DFT results

Formula, Symmetry, Case, Method, Mean distance from As to its 6 nearest neighbours [Å]
TaAs2, C2/m, -, GGA-PBE, 2.747
Al2AsP, Pmmn, "SL with (m, n) = (2, 2)", GGA-PBE, 2.655